Computed values

Within transition-state theory on rev-vdW-DF2//r²SCAN+rVV10, the reaction MoO2Cl2 → MoOCl2* + O* on bare (10-10) face of ruthenium (0.92 nm² supercell, gas pressure 10 Pa) (remark: this method missed its lab check on sticking probabilities; a higher saddle may lie on the way; its electronic state is in doubt; r2SCAN+rVV10's magnetism here may be an artefact; the product can fall back, so it assumes a further step that takes 1 s; with estimated vibrations) is found to have a lg(r_net / s⁻¹) per site, competing pathways excluded, T = 150 °C of -5.3, a lg(r_net / s⁻¹) per site, competing pathways excluded, T = 250 °C of -4.3, a lg(r_net / s⁻¹) per site, competing pathways excluded, T = 350 °C of -3.5 and a lg(r_net / s⁻¹) per site, competing pathways excluded, T = 450 °C of -3.0.

a neutral S atom interacting with a neutral W atom in vacuum (lowest-energy state found, with respect to the isolated atoms) was studied in scalar-relativistic LDA (remark: not checked against measurements; lacks spin-orbit coupling, which matters here), where its interaction energy ΔE_int at 0.9 Å equals 194.7 eV, its interaction energy ΔE_int at 1 Å equals 120.0 eV, its interaction energy ΔE_int at 1.1 Å equals 75.28 eV, its interaction energy ΔE_int at 1.2 Å equals 46.97 eV, its interaction energy ΔE_int at 1.3 Å equals 27.35 eV and its interaction energy ΔE_int at 1.4 Å equals 14.44 eV.

Within RPBE//r²SCAN+rVV10, the reaction Hf(PMe3)* + PMe3(g) → Hf(PMe3)2* at a top Hf atom (originally bonded to 5 F and 1 O) on amorphous HfO2 with 6.7 F per nm² (1.19 nm² cell) (remark: not checked against measurements; a state may be metastable; crowded by its periodic images; one patch of a glass that a learned potential made; the surface is metastable, as it has a lower form) is found to have a reaction energy ΔE for taking up the ligand of -0.10 eV.

the activated complex in the gas-phase protolytic reaction Al(CH3)3 + CH3CH(CH3)OH → Al(CH3CH(CH3)O)(CH3)2 + CH4 (singlet-state reaction) was studied in ωB97X-D3(BJ), where its breaking Al–C bond length equals 2.14 Å, its MBO of the breaking Al–C bond equals 0.66, its breaking H–O bond length equals 1.19 Å, its MBO of the breaking H–O bond equals 0.47, its r(Al–O) for the bond being formed equals 1.88 Å and its MBO of the forming Al–O bond equals 0.60.